Calculated properties

Crystal  Theory  E_a from the adsorbed reactant [eV]
surface reaction PH_ads → H_ads + P_ads on the Si termination of IrSi(011) (cell parameters b < a < c)  RPBE//rev-vdW-DF2  0.35